Simulation summary

* CH* → C* + H* on Ru(0001): optB88-vdW//rev-vdW-DF2 (remark: the same calculation in rev-vdW-DF2 missed its lab check) activation energy (E_a) relative to the adsorbed reactant state 0.90 eV
* the reaction BF2* → BF* + F* on Mo(321): r2SCAN+rVV10//rev-vdW-DF2 (remark: the same calculation in rev-vdW-DF2 missed its lab check) activation energy (E_a) relative to the adsorbed reactant state 0.04 eV